Simulation summary

r²SCAN ΔSCF predicts that a $\mathrm{Li_{Zn}}$-$\mathrm{V_{O}}$ pair in GaInO$_{4}$Zn (P2/m) (Ga and Zn ordered in rows, charge +1, on the O site with 1 Zn at 1.98 Å and 3 In at 2.15 to 2.17 Å, atom: In with 5 O at 2.10 to 2.21 Å, 2.4 Å from the defect) (remark: such values missed their lab check, which had only other elements) has an In 3d binding energy shift with respect to the corresponding site in the pristine bulk of 0.72 eV, an In 3d XPS chemical shift vs. the mean of all indium sites in the defect-free crystal of 0.70 eV, an initial-state contribution to the In 3d core-level shift relative to the same site in the perfect crystal of 0.79 eV and a final-state term of the In 3d CLS (referenced to the equivalent site in the defect-free bulk) of -0.07 eV.
LAK ΔSCF on r²SCAN geometries predicts that an In atom (neighbours O at 2.09, 2.12, 2.15, 2.23 and 2.34 Å; H at 1.86 Å; nearest metal In at 3.19 Å; 1.86 Å from the defect) at interstitial H (charge -1; as H on metal; nearest metals In at 1.9 Å, In at 2.2 Å, In at 2.5 Å, In at 3.4 Å and In at 3.6 Å) in amorphous multicomponent oxide with In, Ga and Zn cations in a mole ratio of 10:1:1 (remark: not checked against measurements; a learned potential made the glass; usually not the lowest form at this charge; includes a lasting rearrangement of the glass; without the cell's charged background, about 0.2 eV higher per unit of positive charge) has a core-electron binding energy shift ΔCEBE of In 3d from the In mean in the defect-free film of -0.62 eV.